Calculated properties

With HSE06 on r2SCAN+rVV10 geometries, we obtain for layered hexagonal (held flat) Al0.75Sc0.25N with Ca on 8.33% of the cation sites and Hf on 8.33% of the cation sites (stress-free, one quasi-random Al28Sc12Hf4Ca4N48 cell) (remark: not checked against measurements) a highest filled level relative to the wurtzite phase's (aligned at the anions) of 0.48 eV and a lowest empty level relative to the wurtzite phase's (aligned at the anions) of -0.27 eV.